Within r²SCAN, cubic Ca₃SbN in Pm3̄m, no. 221 is found to have a density of 3.73 g/cm³, an energy above competing phases of -130 meV/atom and a cohesive energy of 4.02 eV/atom.
tetragonal Na₂MgGeO₄ in I4̄, no. 82 was studied in PBEsol, where its density equals 3.24 g/cm³.
La2ZnSb4 in P-4m2 was studied in PBE, where its density equals 6.80 g/cm³, its energy above competing phases equals -44 meV/atom, its cohesive energy equals 3.71 eV/atom and its states at Fermi level equals 0.39 per eV per atom.
Within r²SCAN, hexagonal LiMoN₂ in P6₃/mmc, no. 194 is found to have a density of 5.72 g/cm³, a cohesive energy of 4.84 eV/atom and a states at Fermi level of 0.626 per eV per atom.
Within r²SCAN+rVV10, tetragonal Tl₂PtTiSe₄ in I4/mcm, no. 140 is found to have a density of 7.81 g/cm³, an energy above competing phases of 52 meV/atom and a cohesive energy of 4.06 eV/atom.
tetragonal ScZrGe in I4/mmm, no. 139 was studied in r²SCAN, where its density equals 5.62 g/cm³, its cohesive energy equals 5.26 eV/atom and its states at Fermi level equals 0.865 per eV per atom.
Ca2GaAlSi2 in Imm2 was studied in r²SCAN+rVV10, where its density equals 3.02 g/cm³, its energy above competing phases equals 28 meV/atom, its cohesive energy equals 3.95 eV/atom and its states at Fermi level equals 0.35 per eV per atom.
YBC in Cmcm was studied in r²SCAN+rVV10, where its density equals 4.79 g/cm³, its cohesive energy equals 6.69 eV/atom and its states at Fermi level equals 0.184 per eV per atom.
Within rev-vdW-DF2, hexagonal barium titanium selenide is found to have a density of 5.53 g/cm³ and a states at Fermi level of 0.322 per eV per atom.
Within r²SCAN, orthorhombic Zn(SCN)₂ in Fdd2, no. 43 is found to have a density of 1.53 g/cm³, an energy above competing phases of 299 meV/atom and a cohesive energy of 4.58 eV/atom.
TcAs in P213 was studied in r²SCAN, where its density equals 9.36 g/cm³, its energy above competing phases equals 57 meV/atom and its cohesive energy equals 4.78 eV/atom.
Within r²SCAN+rVV10, rhombohedral Li₃BaCd₂P₃ in R3m, no. 160 is found to have a density of 4.36 g/cm³, an energy above competing phases of 6 meV/atom and a cohesive energy of 3.03 eV/atom.
hexagonal CsNb₂ReSe₆ in P6̄, no. 174 was studied in r²SCAN+rVV10, where its density equals 5.89 g/cm³ and its cohesive energy equals 4.89 eV/atom.
Within r²SCAN, rhombohedral Ni₃InPbS₂ in R3̄m, no. 166 is found to have a density of 7.79 g/cm³, an energy above competing phases of 17 meV/atom, a cohesive energy of 4.00 eV/atom and a states at Fermi level of 0.37 per eV per atom.
Within r²SCAN, monoclinic MgTi₅N₆ in C2/m, no. 12 is found to have a density of 5.07 g/cm³, an energy above competing phases of -8 meV/atom, a cohesive energy of 6.32 eV/atom and a states at Fermi level of 0.34 per eV per atom.
Th3Ni3Sb4 in I-43d was studied in r²SCAN, where its density equals 10.15 g/cm³, its energy above competing phases equals -184 meV/atom and its cohesive energy equals 5.20 eV/atom.
Within r²SCAN, CsCN3H4 in Pnma is found to have a density of 3.12 g/cm³, an energy above competing phases of -7 meV/atom and a cohesive energy of 3.93 eV/atom.
LaRhBi in F-43m was studied in r²SCAN, where its density equals 9.28 g/cm³, its cohesive energy equals 4.70 eV/atom and its states at Fermi level equals 1.854 per eV per atom.
Mg6RhGe2H6 in P-3m1 was studied in r²SCAN, where its density equals 3.31 g/cm³, its energy above competing phases equals 53 meV/atom, its cohesive energy equals 2.80 eV/atom and its states at Fermi level equals 0.14 per eV per atom.
triclinic magnesium chlorite in P1̄, no. 2 was studied in r²SCAN, where its density equals 2.70 g/cm³, its energy above competing phases equals 249 meV/atom and its cohesive energy equals 2.93 eV/atom.
Within r²SCAN, Nb2O3BrCl3 in Pna21 (no spin) is found to have a density of 3.10 g/cm³ and a cohesive energy of 5.06 eV/atom.
rhombohedral Sc₂TlC in R3̄m, no. 166 was studied in r²SCAN, where its density equals 6.83 g/cm³, its cohesive energy equals 5.07 eV/atom and its states at Fermi level equals 0.256 per eV per atom.
orthorhombic SrLaNi₃CuP₄ in Pmm2, no. 25 was studied in r²SCAN, where its density equals 6.25 g/cm³, its energy above competing phases equals 45 meV/atom, its cohesive energy equals 4.60 eV/atom and its states at Fermi level equals 0.34 per eV per atom.
Within r²SCAN+rVV10, cubic Sc₃HgN in Pm3̄m, no. 221 is found to have a density of 6.76 g/cm³, a cohesive energy of 4.92 eV/atom and a states at Fermi level of 0.163 per eV per atom.
hexagonal potassium strontium carbonate fluoride in P6̄m2, no. 187 was studied in r²SCAN, where its density equals 3.04 g/cm³, its energy above competing phases equals 8 meV/atom and its cohesive energy equals 5.41 eV/atom.
K2PtCl6-type rubidium hexachlorotellurate was studied in rev-vdW-DF2, where its density equals 3.21 g/cm³ and its energy above competing phases equals -86 meV/atom. When Rb2TeCl6 (Fm-3m) is measured, the density is 3.146 g/cm³.
orthorhombic Cd₄AsSe₂Cl in Pmn2₁, no. 31 was studied in r²SCAN, where its density equals 5.11 g/cm³, its energy above competing phases equals 26 meV/atom and its cohesive energy equals 2.36 eV/atom.
triclinic Hg₂Mo₂O₇ in P1̄, no. 2 was studied in r²SCAN, where its density equals 6.48 g/cm³, its energy above competing phases equals 26 meV/atom and its cohesive energy equals 4.53 eV/atom.
trigonal NaBi₂H₂I in P3̄m1, no. 164 was studied in LDA, where its density equals 6.03 g/cm³ and its states at Fermi level equals 0.02 per eV per atom.
Within r²SCAN+rVV10, tetragonal cadmium silicon phosphide in I4̄2d, no. 122 is found to have a density of 3.99 g/cm³, an energy above competing phases of -121 meV/atom and a cohesive energy of 3.59 eV/atom. In experiments on it, the density is 4 g/cm³ (chalcopyrite).
monoclinic BaAg₂CuTe₃ in C2/m, no. 12 was studied in r²SCAN, where its density equals 6.87 g/cm³, its energy above competing phases equals 68 meV/atom, its cohesive energy equals 3.26 eV/atom and its states at Fermi level equals 0.07 per eV per atom.
Within r²SCAN+rVV10, monoclinic BaPbCl₄ in P2₁/m, no. 11 is found to have a density of 4.93 g/cm³, an energy above competing phases of 8 meV/atom and a cohesive energy of 4.00 eV/atom.